Simulation summary

compound & system & functional & remark & result \\
\hline
amorphous In-Zn mixed oxide with a molar In-to-Zn ratio of 2:1 & O atom (bonded to 2 In and 2 Zn; 2.94 Å from the defect) at an O vacancy holding two H (charge 0; as two H on metals; the missing O was bonded to 3 In and 1 Zn; nearest metals In at 2.0 Å, In at 2.1 Å, In at 2.4 Å, Zn at 2.7 Å and In at 3.3 Å) & DFT (r2SCAN) & such values missed their lab check; a learned potential made the glass & quadrupole coupling C_Q of ¹⁷O -2.98 MHz; field-gradient asymmetry η 0.49 \\
amorphous Ga₂O₃ & O atom (bonded to 3 Ga at 1.82 to 2.16 Å), defect-free, melt-quenched sample 5 & DFT (r2SCAN) & such values missed their lab check; a learned potential made the glass & quadrupole coupling C_Q of ¹⁷O -4.90 MHz; field-gradient asymmetry η 0.77 \\
amorphous In-Ga mixed oxide with a molar In-to-Ga ratio of 1:2 & O atom (bonded to 2 In and 2 Ga; to 1 In and 2 Ga without the defect; 3.64 Å from the defect) at an O vacancy holding one H (charge -1; as H on metal; the missing O was bonded to 2 In and 1 Ga; nearest metals In at 1.6 Å, Ga at 1.8 Å, In at 2.5 Å, Ga at 3.1 Å and Ga at 3.3 Å) & LAK on r²SCAN geometries & such values missed their lab check; a learned potential made the glass; metals trap two of the electrons, and in HSE06 such forms are almost never as stable as charge +1 & quadrupole coupling C_Q of ¹⁷O -3.18 MHz \\
amorphous Ga-Zn mixed oxide with a molar Ga-to-Zn ratio of 1:2 & O atom (neighbours Zn at 1.94 Å (which has 3 O), Ga at 1.95 Å (4 O), Zn at 2.02 Å (4 O), Zn at 2.14 Å (5 O); 3.47 Å from the defect) at an O vacancy (charge +2; the missing O was bonded to 1 Ga and 3 Zn; nearest metals Zn at 2.3 Å, Zn at 2.4 Å, Zn at 2.7 Å, Ga at 3.0 Å and Ga at 3.5 Å) & HSE06 on r²SCAN geometries & such values missed their lab check; a learned potential made the glass & quadrupole coupling C_Q of ¹⁷O 3.40 MHz; field-gradient asymmetry η 0.24 \\
low-density amorphous structure of InGaZnO₄ at 5.24 grams per cubic centimetre & O atom (bonded to 2 Ga and 1 Zn; 3.98 Å from the defect) at an O vacancy (charge +2; the missing O was bonded to 1 In and 2 Ga; nearest metals Ga at 2.0 Å, In at 2.6 Å, Zn at 2.8 Å, Ga at 2.8 Å and Ga at 3.2 Å) & HSE06 on r²SCAN geometries & such values missed their lab check; a learned potential made the glass; includes a lasting rearrangement of the glass; the sign means little, as η is near 1 & quadrupole coupling C_Q of ¹⁷O 5.49 MHz \\
amorphous In-Ga mixed oxide with a molar In-to-Ga ratio of 1:5 & O atom (bonded to 1 In and 2 Ga; 3.88 Å from the defect) at an O vacancy (charge +2; the missing O was bonded to 1 In and 2 Ga; nearest metals Ga at 1.9 Å, In at 2.2 Å, Ga at 2.3 Å, Ga at 3.2 Å and Ga at 3.3 Å) & DFT (r2SCAN) & such values missed their lab check; a learned potential made the glass & quadrupole coupling C_Q of ¹⁷O 5.36 MHz; field-gradient asymmetry η 0.38 \\
amorphous In-Ga-Zn oxide (In:Ga:Zn = 2:1:3) & O atom (bonded to 2 In and 1 Zn; 3.27 Å from the defect) at an O vacancy holding one H (charge +1; as H on metal; the missing O was bonded to 4 In; nearest metals In at 2.1 Å, In at 2.2 Å, In at 2.4 Å, In at 2.7 Å and Zn at 3.0 Å) & DFT (r2SCAN) & such values missed their lab check; a learned potential made the glass & quadrupole coupling C_Q of ¹⁷O 4.59 MHz; field-gradient asymmetry η 0.55 \\
amorphous phase of In-Ga-Zn-O with 1:3:6 cation stoichiometry & O atom (bonded to 1 Ga and 2 Zn; 3.36 Å from the defect) at an O vacancy holding one H (charge +1; as H on metal; the missing O was bonded to 4 Zn; nearest metals Zn at 1.8 Å, Zn at 2.1 Å, Zn at 2.7 Å, Zn at 2.8 Å and Ga at 3.5 Å) & HSE06 on r²SCAN geometries & such values missed their lab check; a learned potential made the glass & quadrupole coupling C_Q of ¹⁷O 5.31 MHz \\
amorphous In-Zn mixed oxide with a molar In-to-Zn ratio of 5:1 & O atom (bonded to 3 In and 1 Zn; 3.77 Å from the defect) at an O vacancy (charge +2; the missing O was bonded to 1 In and 2 Zn; nearest metals Zn at 2.0 Å, Zn at 2.1 Å, In at 2.3 Å, Zn at 3.2 Å and In at 3.6 Å) & HSE06 on r²SCAN geometries & such values missed their lab check; a learned potential made the glass & quadrupole coupling C_Q of ¹⁷O -1.06 MHz \\
amorphous In-Zn mixed oxide with a molar In-to-Zn ratio of 1:5 & O atom (bonded to 3 In and 1 Zn; 3.20 Å from the defect) at an O vacancy (charge 0; the missing O was bonded to 1 In and 3 Zn; nearest metals Zn at 1.7 Å, Zn at 1.7 Å, Zn at 1.7 Å, In at 2.5 Å and In at 3.4 Å) & LAK on r²SCAN geometries & such values missed their lab check; a learned potential made the glass & quadrupole coupling C_Q of ¹⁷O 2.88 MHz \\
amorphous In-Zn mixed oxide with a molar In-to-Zn ratio of 1:1 & O atom (bonded to 1 In and 3 Zn; 3.55 Å from the defect) at interstitial H (charge -1; as H on metal; nearest metals In at 1.8 Å, In at 1.9 Å, Zn at 2.9 Å, Zn at 3.0 Å and Zn at 3.2 Å) & HSE06 on r²SCAN geometries & such values missed their lab check; a learned potential made the glass; usually not the lowest form at this charge & quadrupole coupling C_Q of ¹⁷O 2.99 MHz \\
amorphous In-Ga mixed oxide with a molar In-to-Ga ratio of 2:1 & O atom (bonded to 4 In; 3.46 Å from the defect) at interstitial H (charge -1; as a hydroxyl; nearest metals In at 2.4 Å, Ga at 2.4 Å, In at 2.6 Å, In at 2.6 Å and In at 3.1 Å) & HSE06 on r²SCAN geometries & such values missed their lab check; a learned potential made the glass; metals trap two of the electrons, and in HSE06 such forms are almost never as stable as charge +1; includes a lasting rearrangement of the glass & quadrupole coupling C_Q of ¹⁷O 3.30 MHz \\
amorphous phase of In-Ga-Zn-O with 1:1:2 cation stoichiometry & O atom (bonded to 2 Ga and 1 Zn; 2.83 Å from the defect) at interstitial H (charge -1; as H on metal; nearest metals Zn at 1.6 Å, Zn at 1.9 Å, Ga at 2.5 Å, Zn at 2.6 Å and Ga at 3.0 Å) & LAK on r²SCAN geometries & such values missed their lab check; a learned potential made the glass; usually not the lowest form at this charge & quadrupole coupling C_Q of ¹⁷O 3.96 MHz \\
amorphous In-Ga oxide (In:Ga = 1:1) & O atom (bonded to 1 In and 2 Ga at 1.86 to 2.17 Å), defect-free, quenched sample 5 & DFT (r2SCAN) & such values missed their lab check; a learned potential made the glass & quadrupole coupling C_Q of ¹⁷O 4.53 MHz; field-gradient asymmetry η 0.78 \\
amorphous Ga-Zn mixed oxide with a molar Ga-to-Zn ratio of 5:1 & O atom (bonded to 2 Ga and 1 Zn; 2.78 Å from the defect) at an O vacancy (charge +2; the missing O was bonded to 2 Ga and 1 Zn; nearest metals Ga at 2.1 Å, Ga at 2.5 Å, Zn at 2.6 Å, Ga at 2.9 Å and Ga at 3.3 Å) & HSE06 on r²SCAN geometries & such values missed their lab check; a learned potential made the glass; includes a lasting rearrangement of the glass & quadrupole coupling C_Q of ¹⁷O 5.05 MHz \\
amorphous In-Ga mixed oxide with a molar In-to-Ga ratio of 3:1 & O atom (bonded to 3 In and 1 Ga; 2.72 Å from the defect) at an O vacancy holding one H (charge +1; as H on metal; the missing O was bonded to 3 In and 1 Ga; nearest metals Ga at 1.8 Å, In at 2.2 Å, In at 2.3 Å, In at 2.8 Å and Ga at 3.4 Å) & HSE06 on r²SCAN geometries & such values missed their lab check; a learned potential made the glass & quadrupole coupling C_Q of ¹⁷O 2.38 MHz \\
amorphous phase of In-Ga-Zn-O with 1:4:1 cation stoichiometry & O atom (bonded to 1 In, 1 Ga and 1 Zn; 2.78 Å from the defect) at interstitial H (charge -1; as H on metal; nearest metals Ga at 1.6 Å, Zn at 2.4 Å, Ga at 2.8 Å, Zn at 2.9 Å and Ga at 3.0 Å) & LAK on r²SCAN geometries & such values missed their lab check; a learned potential made the glass; usually not the lowest form at this charge & quadrupole coupling C_Q of ¹⁷O 4.92 MHz \\
amorphous Ga-Zn mixed oxide with a molar Ga-to-Zn ratio of 1:1 & O atom (bonded to 2 Ga and 1 Zn at 1.85 to 2.11 Å), defect-free, melt-quenched sample 6 & DFT (r2SCAN) & such values missed their lab check; a learned potential made the glass & quadrupole coupling C_Q of ¹⁷O 5.03 MHz; field-gradient asymmetry η 0.47 \\
amorphous In-Ga-Zn oxide (In:Ga:Zn = 2:3:1) & O atom (bonded to 2 In and 2 Ga at 1.86 to 2.62 Å), defect-free, quenched sample 3 & DFT (r2SCAN) & such values missed their lab check; a learned potential made the glass & quadrupole coupling C_Q of ¹⁷O -2.90 MHz; field-gradient asymmetry η 0.50 \\
amorphous In-Zn mixed oxide with a molar In-to-Zn ratio of 1:2 & O atom (bonded to 1 In and 3 Zn at 1.94 to 2.16 Å), defect-free, melt-quenched sample 3 & DFT (r2SCAN) & such values missed their lab check; a learned potential made the glass & quadrupole coupling C_Q of ¹⁷O -1.14 MHz; field-gradient asymmetry η 0.63 \\
amorphous Ga-Zn oxide (Ga:Zn = 1:5) & O atom (bonded to 1 Ga and 2 Zn; 2.75 Å from the defect) at an O vacancy holding one H (charge -1; as H on metal; the missing O was bonded to 4 Zn; nearest metals Zn at 1.6 Å, Zn at 1.7 Å, Zn at 1.7 Å, Zn at 2.2 Å and Zn at 3.5 Å) & LAK on r²SCAN geometries & such values missed their lab check; a learned potential made the glass; metals trap two of the electrons, and in HSE06 such forms are almost never as stable as charge +1; the sign means little, as η is near 1 & quadrupole coupling C_Q of ¹⁷O -4.55 MHz \\
amorphous phase of In-Ga-Zn-O with 3:1:1 cation stoichiometry & O atom (bonded to 2 In and 2 Zn; 3.54 Å from the defect) at an O vacancy holding one H (charge -1; as H on metal; the missing O was bonded to 2 In and 2 Zn; nearest metals Zn at 1.7 Å, In at 1.9 Å, Zn at 2.2 Å, In at 2.4 Å and Zn at 3.3 Å) & LAK on r²SCAN geometries & such values missed their lab check; a learned potential made the glass; it may ionize in a larger cell; metals trap two of the electrons, and in HSE06 such forms are almost never as stable as charge +1; the sign means little, as η is near 1 & quadrupole coupling C_Q of ¹⁷O 2.65 MHz \\
amorphous Ga-Zn oxide (Ga:Zn = 2:1) & O atom (bonded to 2 Ga and 1 Zn at 1.80 to 1.92 Å), defect-free, quenched sample 5 & HSE06 on r²SCAN geometries & such values missed their lab check; a learned potential made the glass & quadrupole coupling C_Q of ¹⁷O 4.78 MHz \\
amorphous phase of In-Ga-Zn-O with 10:1:1 cation stoichiometry & O atom (bonded to 3 In and 1 Zn; 2.90 Å from the defect) at an O vacancy (charge +2; the missing O was bonded to 2 In and 1 Ga; nearest metals Ga at 2.1 Å, In at 2.4 Å, In at 2.4 Å, Zn at 2.9 Å and In at 3.5 Å) & LAK on r²SCAN geometries & such values missed their lab check; a learned potential made the glass & quadrupole coupling C_Q of ¹⁷O -2.64 MHz \\